Simulation summary

At the DFT (PBEsol) level, the band of the antisymmetric C-H stretch of CH3 bonded to Si (6 modes per cell) at the reacting site before the step O-H* + HfCl4 → O-HfCl3* + HCl on α-cristobalite SiO2(101) with 2.4 OSiMe3 and 2.4 OH per nm² (1.6 nm² cell) (remark: not checked against measurements; one of several forms of this termination) shows an infrared intensity (per cell, field normal to the surface) of 4.3 km/mol.